We ran PBEsol on Nb self-diffusion in bulk bcc Nb (remark: the same calculation in r2SCAN missed its lab check) and found that its formation energy of the Nb vacancy is 2.87 eV and its formation energy of the Nb self-interstitial is 4.25 eV.